trigonal Zn₂BeTe₃ [#156], under 1 GPa pressure by PBEsol+U+D3(BJ)-ATM -> static εr 9.9
orthorhombic Zn₄BeSe₃Te₂ [#44] by DFT-PBEsol (remark: doubtful) -> static εr 10.5
In2GaAl2As5 [I-4m2], on the lattice of In2GaAl2P5 by DFT-r2SCAN -> static εr 11.3
monoclinic Na₂KPO₃S [#8] by DFT-r2SCAN -> static εr 6.5
CsLiS [P-6m2] by DFT-PBEsol -> static εr 9.1
monoclinic Zn₄AsPN₆ [#8], (010) biaxial strain, ε = +2% by DFT-PBEsol -> static εr 11.8
rhombohedral SnCa₃Sr₃S₈ [#166], [11-20] axis strained by +3%, remaining dimensions unchanged by DFT-PBEsol (remark: doubtful) -> static εr 11.6
monoclinic Cs₂HOCl [#11], using the Rb₂HOCl cell parameters by DFT-r2SCAN -> static εr 6.1
NbSbP2O10 [P4mm], +1.6% biaxial strain in the (001) plane, other dimensions held by DFT-r2SCAN -> static εr 11.9
tetragonal TiGeO₄ [#119], using the TiSnO₄ cell parameters by r2SCAN+D3(BJ)-ATM -> static εr 33.2
orthorhombic Mg₂SrO₃ [#71] by DFT-r2SCAN -> static εr 14.1
cubic PdZrSrBaO₆ [#216] by r2SCAN+D3(BJ) -> static εr 26.7
tetragonal Fr₂PIBr₄ [#107] by DFT-PBEsol -> static εr 8.7
orthorhombic AlLaSe₂ [#31] by DFT-PBEsol (remark: doubtful) -> static εr 27.3
tetragonal Na₄K₃RbS₄ [#107] by DFT-r2SCAN -> static εr 8.1
trigonal KGeO₆I [#149], under uniaxial strain of +1.2% in the [1-100] direction by DFT-r2SCAN -> static εr 7.0